Crystal & Case & Method & Remark & +2/+1 CTL referenced to the VBM of amorphous InGaZn4O7 [eV] & +1/0 CTL referenced to the VBM of amorphous InGaZn4O7 [eV] \\
\hline
O_i point defect near the interface of a-HfO2 on a-InGaZn4O7 & 4.0 Å into the amorphous InGaZn4O7 from interface 2, bonded to 1 O at charge +2, bonded to 4 Zn at charge -2 & TASK & one site in one model; the glass itself may hold the carrier; not converged with the cell's size; the same calculation in HSE06 missed its lab check & 0.44 & 0.59 \\